{"compound": "NiSi(010) (clean surface, Pnma indexing, b = shortest axis)", "system": "surface Si atom (bonded to 2 Ni, and to O and N of the adsorbate; 0.3 Å above the adsorbate-free surface's top heavy atom) beside reacted NO (split into N (on Ni and Si) and O (on Si)), coverage 0.89 × 10¹⁴ cm⁻²", "method": "r²SCAN+rVV10", "remark": "the thin slab distorts; the surface is metastable, as it has a lower form; other products may be lower", "minimum Si–Ni bond length [Å]": 2.30, "maximum bond distance r_max(Si–Ni) [Å]": 2.43, "bond length between surface Si and adsorbate O [Å]": 1.69, "bond length between surface Si and adsorbate N [Å]": 1.73}